DFT results

[HSE06-D3(BJ)//r²SCAN+rVV10 with a ωB97M-V cluster correction] α-cristobalite SiO2(101) surface with 4.9 single silanol groups/nm², reaction Sn-O-H* + Ti(OMe)4 → Sn-O-Ti(OMe)3* + MeOH (next cycle's ligand exchange; following O-H* + SnCl4 → O-SnCl3* + HCl and then O-SnCl3* + H2O → O-SnCl2(OH)* + HCl and then O-SnCl2(OH)* + H2O → O-SnCl(OH)2* + HCl and then O-SnCl(OH)2* + H2O → O-Sn(OH)3* + HCl; the grafted Sn is bonded to one O and one OH of the surface), periodic cell with a 1.63 nm² cross section (remark: not checked against measurements; other bonds change too; the starting surface has a lower form): reaction energy (from the separated reactants to the separated products) = -0.49 eV, reaction energy (from the separated reactants to the adsorbed products, before desorption) = -1.54 eV, desorption energy of the gaseous product = 1.05 eV
[r²SCAN+rVV10] otherwise H-passivated Ge(110) surface, reaction AsH2* + H* → AsH* + H2(g) (elimination from an adsorbed fragment; the group's H leaves with the other site's H) at two bonded surface atoms (Ge-AsH2 and Ge-H), 1.36 nm² slab cell (remark: not checked against measurements; the path's product lies well above the lowest): reaction energy (to the separated products) = 1.68 eV, reaction energy (to the adsorbed products, before desorption) = 1.64 eV, desorption energy of the gaseous product = 0.04 eV
[r²SCAN+rVV10//rev-vdW-DF2] HCOOH* → CHOH* + O* on Mo(110) already carrying 2.7 × 10¹⁴ N(CH3)2/cm², simulation cell of 1.12 nm² in the surface plane (remark: not checked against measurements): reaction energy (each species adsorbed separately) = -1.40 eV
[optB88-vdW//rev-vdW-DF2] the reaction Co(acac)3* + O* → Co(CH3C(O)CHC(CH2)O)(acac)2* + OH* on Co(0001), acac: acetylacetonate (remark: this method puts whole depositions too far uphill): reaction energy (each species adsorbed separately) = 0.11 eV
[RPBE//rev-vdW-DF2] reaction SiH3Cl* → SiH3* + Cl* on Si-terminated PtSi(011) (axes b < a < c) precovered with 3.8 CH2CHCH2 per nm², simulation cell of 1.58 nm² in the surface plane (remark: not checked against measurements): reaction energy (each species adsorbed separately) = -0.77 eV
[RPBE//rev-vdW-DF2] elementary step CCCHO* + O* → CCCO* + OH* on Rh(100) (remark: not checked against measurements): reaction energy (each species adsorbed separately) = -0.32 eV
[r²SCAN on r²SCAN+rVV10 geometries] amorphous-phase SnO2, reaction Sn-O + CH3OH → Sn-OCH3 + H-O of one molecule with one Sn-O bond, minimum from a search over such bonds (remark: the same calculation in r2SCAN+rVV10 missed its lab check on reaction energies; a learned potential made the glass; the search is unsure in glasses with a metal): reaction energy (from the free gas and the empty glass, negative if favourable) = 0.76 eV
[PBE0-D3(BJ) on r²SCAN+rVV10 geometries] porous methylated silica glass (SiCOH) containing two CH3 groups per three Si (modeled by Si27C18O45H54), reaction Si-CH3 + HBr → Si-Br + CH4 of one molecule with one Si-CH3 bond, minimum from a search over such bonds (remark: the same calculation in r2SCAN+rVV10 missed its lab check on reaction energies; the glass is a bond-switching model): reaction energy (from the free gas and the empty glass, with the by-product removed to the gas, negative if favourable) = -1.04 eV
[RPBE//r²SCAN+rVV10] fluorinated α-Al2O3(0001), θ(F) = 15.3 nm⁻², ligand transfer F* + SiCl4 → Cl* + SiFCl3, which hands Cl to a top Al atom (originally bonded to 3 O and 3 F; already with 2 Cl in place of as many F), lateral cell area of 1.37 nm² (remark: not checked against measurements; a surface atom is also pulled from its site): reaction energy (from the separated reactants to the adsorbed products, before desorption) = 1.32 eV
[optB88-vdW//rev-vdW-DF2] the reaction AlHF2* → AlHF* + F* on Al-terminated Ni2Al3(10-11) (remark: this method puts whole depositions too far uphill): reaction energy (each species adsorbed separately) = 0.31 eV
[optB88-vdW//rev-vdW-DF2] the reaction CCCC(CF2)O* → CCCC(CF)O* + F* on Al/Cu-terminated θ-CuAl2(101) (remark: not checked against measurements; the surface itself rearranges): reaction energy (each species adsorbed separately) = -1.78 eV
[HSE06-D3(BJ)//r²SCAN+rVV10] H-Si(100) surface (2×1, 1 H on each dimer atom), etch step (*Si)2(*SiH)SiH + Br(g) → (*Si)2(*SiH)Si• + HBr(g) (Br• taking H), periodic slab with a lateral area of 1.18 nm² (remark: not checked against measurements; without the halogen atom's spin-orbit coupling): reaction energy (from the separated reactants to the separated products) = -0.51 eV
[RPBE//rev-vdW-DF2] the reaction SiHCl3* → SiHCl2* + Cl* on Si-terminated Mo3Si(110) precovered with 8.9 Si per nm², 1.35 nm² cell (remark: not checked against measurements): reaction energy (each species adsorbed separately) = -0.82 eV
[rev-vdW-DF2] the reaction ZrBr4* + SiH3* → ZrBr3* + SiH3Br* on Si-terminated ZrSi2(021) (axes c < a < b) (remark: this method puts whole depositions too far uphill): reaction energy (each species adsorbed separately) = 0.80 eV
[r²SCAN+rVV10] monoclinic HfO2(-111) ALD starting surface with 2.3 terminal hydroxyls and 2.3 bridging hydroxyls (OH) per nm², reaction O-H* + Ni(iPr-amd)2 → O-Ni(iPr-amd)* + HiPr-amd (first ligand exchange; iPr-amd = N,N'-diisopropylacetamidinato), 1.31 nm² slab cell (remark: not checked against measurements): reaction energy (from the separated reactants to the separated products) = -1.25 eV, reaction energy (from the separated reactants to the separated products, at the best site found) = -1.40 eV, reaction energy (from the separated reactants to the adsorbed products, before desorption) = -1.91 eV, desorption energy of the gaseous product = 0.65 eV
[rev-vdW-DF2] NH(a) → H(a) + N(a) dissociation step on the Al/Ru-terminated RuAl(110) facet (remark: not checked against measurements): reaction energy (each species adsorbed separately) = -0.15 eV